DFT results

Calculations on tetragonal ZrNi₂Si₂ (No. 139) (at a pressure of 2.5 GPa) with DFT-PBEsol yield a compression modulus of 196 GPa.